DFT results

Q: What does HSE06 on r2SCAN+rVV10 geometries give for the polar Pca2₁ phase of HfO2 with 6.25 cat.% Sr and compensating vacancies on 3.12% of O sites ((111) film, +2% biaxial strain, one Hf30Sr2O62 SQS) (remark: not checked against measurements; the polar phase is strongly distorted)?
A: The calculated energy band gap (counting any defect levels) is 5.54 eV.

Q: What does r2SCAN+rVV10 give for a 180° wall with an (100) wall plane in the polar o-phase (Pca2_1) of Hf0.5Zr0.5O2 (with the tetragonal pattern kept and the polar layers shifted by half a cell, cations ordered in planes that alternate along a) (remark: not checked against measurements)?
A: The calculated energy band gap (of a single domain, on the supercell's k-mesh) is 4.61 eV, the calculated energy band gap (with the walls, on the supercell's k-mesh) is 4.56 eV, the ΔE_VBM relative to a single domain is 0.00 eV and the conduction-band edge shift relative to a single domain is -0.04 eV.

Task: estimate the HSE06 on r2SCAN+rVV10 geometries result for the polar Pca2₁ phase of Hf0.5Zr0.5O2 with 3.12 cat.% Mg and compensating vacancies on 1.56% of O sites ((001) film, -3% biaxial strain, one Zr16Hf15MgO63 SQS) (remark: not checked against measurements).
Answer: calculated energy band gap (counting any defect levels) 5.32 eV

Q: What does HSE06 on r2SCAN+rVV10 geometries give for wurtzite-type AlN with yttrium substituted on 16.7% of the cation sites (ε = +3% (biaxial), (0001) film, Al40Y8N48 SQS supercell, collective wurtzite-to-wurtzite inversion via the layered-hexagonal geometry)?
A: The calculated energy band gap (at the transition state) is 3.18 eV.